Computed values

Formula	Space group	Method	Formation energy from the elements [eV atom⁻¹]	measured
hexagonal zirconium trichloride	P6_3/m	r2SCAN+D4	-2.04	ZrCl3 (trigonal, P-3m1): formation enthalpy -714.2 kJ/mol, or -1.851 eV/atom (298 K)
orthorhombic distrontium cerate	Pbam	DFT (r2SCAN)	-3.33	-
orthorhombic MnGa2N3	Imm2	DFT (r2SCAN)	-0.47	-
rhombohedral PbHgO3	R-3c	DFT (r2SCAN)	-0.71	-
CdMoF6	R-3	r2SCAN+U	-2.64	-
monoclinic YNi2B2	C2/c	r2SCAN+rVV10	-0.60	-
tetragonal TmOBr	P4/mmm	DFT (r2SCAN)	-2.75	-
LiCu2VSe4	Pma2	r2SCAN+rVV10	-0.69	-
orthorhombic POCl3	Cmc2_1	rev-vdW-DF2	-1.15	POCl3 (phase not stated): formation enthalpy -628.9 kJ/mol (298 K)
Mg3Pd	Pnma	DFT-PBE	-0.42	-
NaLiGa2Te4	I-4	HSEsol	-0.69	-
cubic NaLiPb2F6	Fm-3m	r2SCAN+rVV10	-2.69	-
tetragonal LiMn3P2	P-4m2	DFT (r2SCAN)	-0.58	-
orthorhombic EuPtIn	Pnma	DFT (r2SCAN)	-0.96	-
hexagonal aluminum orthoborate	P6_322	DFT (r2SCAN)	-2.86	-
ZnFe2CrO6	R3	r2SCAN+U	-1.74	-